{"compound": "gadolinium gallium oxide (GdGaO2)", "space_group": "C2/m, monoclinic", "method": "r2SCAN", "magnetization M [μB/atom]": 0.00}
{"compound": "barium tin germanide (BaSnGe)", "space_group": "P-3m1, trigonal", "method": "r2SCAN", "magnetization M [μB/atom]": 0.00}
{"compound": "tin tungsten oxide (Sn2WO7)", "space_group": "P1, triclinic", "method": "r2SCAN+rVV10", "magnetization M [μB/atom]": 0.00}
{"compound": "tantalum iridium silicide (TaIrSi)", "space_group": "Pnma, orthorhombic", "method": "r2SCAN+rVV10", "magnetization M [μB/atom]": 0.00}
{"compound": "barium aluminum selenide (Ba2Al2Se5)", "space_group": "Pbca, orthorhombic", "method": "r2SCAN", "magnetization M [μB/atom]": 0.00}
{"compound": "barium silicide (Ba6Si)", "space_group": "Cmcm, orthorhombic", "method": "r2SCAN", "remark": "the magnetic order is undecided", "magnetization M [μB/atom]": 0.05}
{"compound": "CoNiLaSrO6", "space_group": "I-4, tetragonal", "method": "r2SCAN", "remark": "the magnetic order is undecided", "magnetization M [μB/atom]": 0.00}
{"compound": "titanium gold phosphide (TiAuP)", "space_group": "P3m1, trigonal", "method": "r2SCAN+rVV10", "magnetization M [μB/atom]": 0.00}